## amorphous InZnO_x (In/Zn = 1/2), Zn atom (bonded to 4 O; 2.37 Å from the defect) at interstitial H (charge +1; as a hydroxyl; nearest metals Zn at 2.3 Å, Zn at 2.4 Å, Zn at 2.5 Å, In at 2.6 Å and Zn at 2.7 Å)
DFT (r2SCAN) results
remark: such values missed their lab check; a learned potential made the glass; includes a lasting rearrangement of the glass
⁶⁷Zn quadrupole coupling constant (C_Q): -15.7 MHz
quadrupolar asymmetry: 0.56

## Si(OSiH3)F2–OSiH3 + H2O (aqueous Si–O cleavage, SiO2 cluster model), pure water, 4 explicit water molecules added, associative alternative to the lowest pathway identified
LC-ωPBE-D3(BJ)/SMD//B3LYP-D4 results
remark: this method missed its lab check
Δ‡G at 25 °C (greatest increase from the reactants or any preceding local minimum): 50.5 kJ mol⁻¹